DFT results

- amorphous SiO2 with 4.1 OH per 100 Å² of surface, reaction O-H* + Ru(chd)(CO)3 → O-Ru(CO)3(chd·H)* (Ru(chd)(CO)3 = tricarbonyl(1,3-cyclohexadiene)ruthenium) at a full inhibitor layer of (dimethylamino)trimethylsilane (bound by SiMe3(NMe2) + H* → SiC3H9* + C2H7N; 2.8 per nm²), less one molecule per cell,, at a gas pressure of 10 Pa, in a 1.45 nm² simulation cell: transition-state theory on HSE06-D3(BJ)//r²SCAN+rVV10 (remark: not checked against measurements; one patch of a glass that a learned potential made; the slab has a lower form; with estimated vibrations) log10 of the first-order rate constant for reaction of the adsorbed species, in s⁻¹, at 250 °C -6.7
- the reaction O2* → 2 O* on Rh(111) precovered with 6.0 Cl per nm², 1.01 nm² cell: RPBE//rev-vdW-DF2 barrier height from the adsorbed reactant to the transition state 0.36 eV, reverse reaction barrier with respect to separately adsorbed products 2.25 eV, change in transition-state energy from the clean surface, with both energies relative to the gas 0.69 eV
- bare Si(100) p(2×2) surface with tilted dimers, S atom (bonded to 2 O) of intact adsorbed SO2, surface coverage 0.85 nm⁻²: HSE06 ΔSCF on r²SCAN+rVV10 geometries (remark: its lab check passed, but had no case like this; less sure, as electrons probably drifted into a level that the hole pulls down) S 2p3/2 BE (vs. E_vac of the adsorbate-free surface, one-point calibration to experiment) 169.61 eV
- amorphous phase of InGaZnO4 (270 K/ps quench), O atom (bonded to 2 In and 1 Ga; 2.86 Å from the defect) at interstitial H (charge -1; as H on metal; nearest metals Ga at 1.7 Å, In at 2.0 Å, In at 2.7 Å, Ga at 3.1 Å and Ga at 3.1 Å): r2SCAN meta-GGA (remark: such values missed their lab check; a learned potential made the glass; usually not the lowest form at this charge) ¹⁷O quadrupolar coupling constant C_Q 5.15 MHz, η_Q 0.46
- interstitially incorporated O2 molecule in amorphous indium-gallium oxide (In:Ga molar ratio of 3:1), void-adjacent site where it sits as triplet O2 in charge state 0, one O not bonded to any metal, the other bonded to In at 2.49 Å: HISS (remark: a learned potential made the glass; not checked against measurements, and a related check on crystals missed; one site in one model) correlation energy U including structural relaxation 0.45 eV
- aqueous equilibrium [Cu(CN)2(H2O)2]⁻ + CN⁻ ⇌ [Cu(CN)3]²⁻ + 2 H2O, ligand, in any protonation state: cyanide: r²SCAN-D4/SMD//B3LYP-D4 with no outer waters (remark: the same calculation in ωB97M-V/SMD missed its lab check; the method's mean absolute error on like measurements is 8.8 log units) log10 of the association constant at 25 °C 10.6
- α-Al2O3, Ir_Al defect, N↑ − N↓ equivalent to 1 μB at q = -1 and 2 μB at q = -2: HISS (remark: one charge is never the lowest (negative U); the spin is unsure; from an extrapolated curve; such values missed their lab check) reorganization energy in charge state -1, from the optimized geometry of charge state -2 1.98 eV, electron–phonon coupling strength (Huang–Rhys factor) in charge state -1, from the geometry of charge state -2 42
- bare (010) surface of NiSi (space group Pnma, b < a and b < c), Cl atom (in Cl3Ti; bonded to Ti, and to Ni of the surface) of reacted TiCl4 (split into Cl3Ti (on Ni and Si) and Cl (on Si)), surface coverage 0.89 nm⁻²: PBEsol ΔSCF on r²SCAN+rVV10 geometries (remark: its lab check passed, but had no case like this; the thin slab distorts; the surface is metastable, as it has a lower form; other products may be lower) Cl 2p3/2 core-level binding energy (CLBE, Fermi-level reference, aligned to one measured peak) 198.52 eV
- gas-phase reaction e + TiF3 → TiF2 + F⁺ + 2e: PBE0-D3(BJ)//ωB97X-D3(BJ) (remark: not checked against measurements) reaction threshold energy from thermochemistry at 0 K 23.64 eV
- gas-phase ligand exchange SiH3N(CH3)2 + Zn(C2H5)2 → SiH3CH2CH3 + Zn(N(CH3)2)(C2H5): transition-state theory with Eckart tunneling on r²SCAN-D4//ωB97X-D3(BJ) (remark: not checked against measurements) log₁₀ of the rate coefficient in cm³ molecule⁻¹ s⁻¹ at 100 °C in the high-pressure limit -25.1, log₁₀ of the rate coefficient in cm³ molecule⁻¹ s⁻¹ at 200 °C in the high-pressure limit -23.3, log₁₀ of the rate coefficient in cm³ molecule⁻¹ s⁻¹ at 300 °C in the high-pressure limit -22.1, log₁₀ of the rate coefficient in cm³ molecule⁻¹ s⁻¹ at 400 °C in the high-pressure limit -21.2
- freestanding (001)-oriented monoclinic HfO2 (P21/c) thin film with a thickness of 6 cation layers, 2×1 cell, bare, doped with 1 Ti for Hf per 53 Å² cell, dopants in the outermost cation layer: one-shot HSE06 on r²SCAN+rVV10 orbitals and geometries (remark: not checked against measurements; the k-mesh can miss a band edge) IE (dopant-side face) 8.16 eV, ionization energy I of the face farther from the dopants 8.14 eV, electron affinity of the surface near the dopants 3.06 eV, E_EA at the face opposite the dopant side 3.03 eV, computed VBM–CBM gap (counting any surface states) 5.11 eV
- WSi2 (I4/mmm), Al diffusion by exchange with a vacancy, on the Si sublattice, in a pair with one Si vacancy: r2SCAN meta-GGA Bader charge of Al in the lowest-energy configuration 2.00 e, Al magnetic moment in the lowest-energy configuration 0.0 μ_B, relaxation volume in the lowest-energy state 0.0 Å³, closest Al-Si contact in the lowest-energy structure 2.56 Å, closest Al-W contact in the lowest-energy structure 2.60 Å
- the reaction Ti(CH3)2Cp2(g) + 4 SiH3Cl(g) → TiSi2(s) + 2 SiCl2(g) + 6 C2H4(g) + 2 H2(g): RPBE//rev-vdW-DF2 (remark: this method missed its lab check, putting depositions too far uphill) electronic energy of reaction 2.23 eV, ΔG at 200 °C with each gas at 1 bar -1.23 eV, ΔG at 300 °C with each gas at 1 bar -1.99 eV, ΔG at 400 °C with each gas at 1 bar -2.73 eV
- amorphous mixed oxide of indium, gallium and zinc in the atomic proportions 1:1:4, 48 Zn atoms, defect-free quenched configuration #1: LAK on r²SCAN geometries (remark: such values missed their lab check; a learned potential made the glass) mean absolute ⁶⁷Zn quadrupolar coupling constant C_Q over all sites 19.3 MHz, average magnitude of C_Q(⁶⁷Zn) for the 38 Zn atoms bonded to 4 O 19.1 MHz, average magnitude of C_Q(⁶⁷Zn) for the 9 Zn atoms bonded to 5 O 16.7 MHz
- adatom of tungsten on (111)-oriented b.c.c. tungsten, in a larger supercell of 135 lattice sites, no surface reconstruction: DFT (PBEsol) (remark: not checked against measurements; this ideal face wouldn't be stable in equilibrium) formation energy relative to the bulk 0.26 eV
- dissociation of adsorbed cyclo[C(C(CH2)2)CH(O)CHC(CH)CHCH] into cyclo[C(C(CH2)2)CH(O)CHC(C)CHCH]* and H* on Ru(0001): harmonic transition-state theory on optB88-vdW//rev-vdW-DF2 (remark: the same calculation in rev-vdW-DF2 missed its lab check on barriers) log10(k_1/s⁻¹), forward step, T = 200 °C 10.1, log10(k_1/s⁻¹), forward step, T = 300 °C 10.7, log10(k_1/s⁻¹), forward step, T = 400 °C 11.1, 300 °C reverse rate constant per site at unit coverages, log10(k/s⁻¹) 8.0
- gas-phase ion-pair formation e⁻ + Ru(CO)4(SMe2) → Ru(CO)4⁻ + Me2S⁺ + e⁻: PBE0-D3(BJ)//ωB97X-D3(BJ) (remark: not checked against measurements) reaction threshold energy from thermochemistry at 0 K 7.66 eV
- AlF/Mo(110), A = 1.12 nm²: optB88-vdW//rev-vdW-DF2 (remark: not checked against measurements; lies above a mixture of thinner and denser layers in rev-vdW-DF2) average E_ads at 3.6 adsorbates/nm², negative for exothermic adsorption -2.80 eV, average E_ads at 5.3 adsorbates/nm², negative for exothermic adsorption -2.79 eV, average E_ads at 8.9 adsorbates/nm², negative for exothermic adsorption -2.86 eV, average E_ads at 11.6 adsorbates/nm², negative for exothermic adsorption -2.76 eV, average E_ads at 12.5 adsorbates/nm², negative for exothermic adsorption -2.71 eV
- gaseous CoCl2(NHMe2), name: dichloro(dimethylamine)cobalt: ωB97X-D3(BJ) ZPE correction 2.677 eV
- dissociation of adsorbed CH3F into adsorbed CH3 and an adsorbed F atom on Al-terminated γ-TiAl(110): harmonic transition-state theory on RPBE//rev-vdW-DF2 (remark: may include the slab's own magnetism; the program warned about an electronic state) log10(k_1/s⁻¹), forward step, T = 200 °C 8.2, log10(k_1/s⁻¹), forward step, T = 300 °C 9.1, log10(k_1/s⁻¹), forward step, T = 400 °C 9.7, 300 °C reverse rate constant per site at unit coverages, log10(k/s⁻¹) -5.5, common logarithm of the reaction probability per molecule striking the surface from the gas at 300 °C -6.2
- Al (Fm-3m), Ru on Al's site at the 1/2⟨110⟩ 60° dislocation, Burgers vector 1/2⟨110⟩, line along ⟨110⟩, glide plane (111), one defect per 8.5 Å of line: r²SCAN on PBEsol geometries (remark: this method missed its lab check) dislocation binding energy E_b (E_b > 0 means attraction) 0.21 eV
- C (Fd-3m), (O_C–Vac_C) defect complex, charge -2, spin 1, about Cs symmetry, nucleus: C with 4 C at 1.54 to 1.55 Å, 2.43 Å from the atom with the most spin, mean of 2 alike: HSE06 hybrid DFT smallest-magnitude principal component of the carbon-13 HFC tensor 13.8 MHz, middle principal component of the carbon-13 HFC tensor (ordered by magnitude) 13.9 MHz, largest-magnitude principal component of the carbon-13 HFC tensor 19.7 MHz, core-polarization correction to the ¹³C Fermi-contact hyperfine coupling -1.72 MHz
- ferroelectric orthorhombic HfO2, (C_O–Sc_Hf) defect complex, charge -1, at a 3-fold site of O, C1 symmetry, atom: the defect's C, with 1 O, 3 Hf and 1 Sc as neighbours: r2SCAN meta-GGA (remark: the structure may be metastable in r2SCAN) highest single-atom vibrational wavenumber with all other atoms frozen 724 cm^-1, ν̃_E (intermediate-stiffness axis, all other atoms fixed) 635 cm^-1, Einstein wavenumber along the softest principal axis (all other atoms fixed) 480 cm^-1
- Al substituting for Si at the Σ5 (310)[001] symmetric tilt grain boundary in fluorite NiSi2, one solute atom per 0.92 nm²: DFT (PBEsol) (remark: not checked against measurements; the fracture surfaces are metastable; the cut leaves faces that lie above the crystal's plain ones) change in Griffith work of interfacial separation per solute atom (Rice-Wang, negative if embrittling), solute at the energetically preferred site on either fracture surface 0.23 eV
- gas-phase reaction GeFCl3 → GeCl3 + F: r²SCAN-D4//PBE0-D3(BJ) bond dissociation enthalpy (BDE) at 298 K 487.0 kJ/mol
- vacancy-compensated Co-doped Pca2₁ ZrO2, Co on 6.25% of cation sites and vacancies on 3.12% of O sites, fully relaxed, single Zr30Co2O62 SQS: HSE06 hybrid DFT mean static k value at fixed strain 24.5, static dielectric tensor component ε_11 at fixed strain, with 1 along the long axis a 20.6, clamped static relative permittivity along b 25.5, static dielectric tensor component ε_33 at fixed strain, with 3 along the polar axis c 27.3
- gas-phase dissociative ionization e⁻ + TiCl2(OtBu) → TiCl2 + OtBu⁺ (rearranged) + 2 e⁻: r²SCAN-D4//ωB97X-D3(BJ) (remark: not checked against measurements) reaction threshold energy from thermochemistry at 0 K 10.66 eV
- SiMe3Cl adsorbed on a free monolayer of h-BN, 0.74 intact molecules per nm²: r²SCAN+rVV10 Q_Bader(adsorbate), net 0.00 e, change in vacuum level on adsorption -0.24 eV
- Hf(NH3)CpCl2 adsorbed on Hf/N-terminated HfN(100): rev-vdW-DF2 (remark: the program warned about an electronic state; some starts fell apart, so it may be short-lived) r_max(Hf–Cl), adsorbate-internal bonds 2.64 Å, d(Hf–N) in the adsorbate 2.45 Å
- Os (P63/mmc), free-standing 4.97 nm thick (0001) film, 23 atomic layers, 300 K, current along [1-100]: r2SCAN meta-GGA (remark: not checked against measurements) Sharvin conductance per width G_Sh/W at a Fermi-level offset of -0.2 eV 74.5 G₀/nm, Sharvin conductance per width G_Sh/W at a Fermi-level offset of -0.1 eV 74.1 G₀/nm, Sharvin conductance per width G_Sh/W at a Fermi-level offset of +0.1 eV 76.4 G₀/nm, Sharvin conductance per width G_Sh/W at a Fermi-level offset of +0.2 eV 76.0 G₀/nm
- one He atom on free-standing pristine monolayer 1T-HfS2: rev-vdW-DF2 on r²SCAN+rVV10 geometries (remark: r2SCAN+rVV10 missed its lab check on the few such cases measured) physisorption energy (negative if bound) -0.019 eV
- (0001) surface of β-Si3N4 bearing 6.0 NH2 and 6.0 NH per square nanometer, band of the antisymmetric Si-N stretch of NH bonded to two Si (one mode per cell) at the reacting site before the step N-H* + Hf(NEtMe)4 → N-Hf(NEtMe)3* + HNEtMe, simulation cell of 1.5 nm²: DFT (PBEsol) (remark: not checked against measurements; less sure, as it couples to atoms that were held; rough, from few k-points) IR intensity per cell summed over both in-plane directions 510 km/mol